DFT results

Al6CuNi3Pt2 (#38) by DFT-PBEsol -> electronic DOS in a window of about ±0.4 eV centered on the Fermi energy 0.336 states/eV per atom
α-As2Te3 by DFT (LDA) -> theoretical energy gap 0.41 eV; vs observed: band gap = 1.0 eV (298 K)
As4N6O (#58) by DFT-r2SCAN -> formation enthalpy 0.46 eV atom⁻¹
PdTa4 (#87), P = 2.5 GPa by r2SCAN+SOC -> electronic DOS in a window of about ±0.2 eV centered on the Fermi energy 0.840 states/eV per atom
C3H3IO2 (Cmce), at 0.5 GPa by r2SCAN+rVV10 -> theoretical energy gap 2.72 eV
AlGaRb2S4 (#5) by DFT-PBEsol -> a 12.20 Å, cell length b 6.992 Å, c-axis lattice parameter 5.868 Å, density 2.626 g cm⁻³, average nearest-neighbor distance 2.532 Å
Hf4Si2CN (P-3m1) by DFT-HSE06 -> volume per atom 15.1 Å^3/atom
NiO3Ti (#155), R32-ordered, unlike-pair fraction 88% by DFT-HSE06 (remark: not the ground state; doubtful: it includes the strain energy of another functional's geometry) -> energy difference ΔE with respect to the R-3 arrangement having 25% dissimilar-atom pairs 46.69 meV per atom
C5OsSe5 (#15), keeping the C5FeSe5 lattice by r2SCAN+rVV10 -> hole eff. mass (directional harmonic avg.) 1.052 m_e
Cd3Hg2Se5 (#44) by PET-OMAD-S (machine-learned potential) -> formation enthalpy -0.42 eV atom⁻¹
Cl5STl2V (#107), keeping the Tl2TaSCl5 lattice by DD-RSH-CAM -> theoretical smallest valence-to-conduction band gap at the same k-point 3.283 eV
As4Ga4HgS (#160), ε_biax = +2.4% in the (10-10) plane by PET-OMat-S (machine-learned potential) -> volume per atom 25.2 Å^3/atom
MgRh2Ti2Zn (#12) by DFT-PBEsol -> formation enthalpy -0.49 eV atom⁻¹
AlLiO6PbSn (#146) by DFT-r2SCAN -> formation enthalpy -2.05 eV atom⁻¹
Co3Nb2Si (#194) by SOGGA -> theoretical energy gap 0.00 eV
TiZnMg2 (P4/mmm) by LDA (VWN) -> electronic DOS in a window of about ±0.2 eV centered on the Fermi energy 0.873 states/eV per atom, average Fermi velocity 3.122 10⁵ m/s